Crystal & System & Functional & Total dipole moment [D] \\
\hline
gaseous Ru(CO)(NH3) & name: ammine(carbonyl)ruthenium & ωB97M-V without VV10//ωB97X-D3(BJ) & 7.44 \\